Calculated properties

## individual In adatom on the bare Ta-terminated (0001) face of θ-phase TaN
r2SCAN+rVV10 results
remark: this method missed its lab check on barriers; the program warned about an electronic state; the slab's magnetism may be an artefact
hopping diffusion barrier E_hop along the lowest-barrier direction: 0.110 eV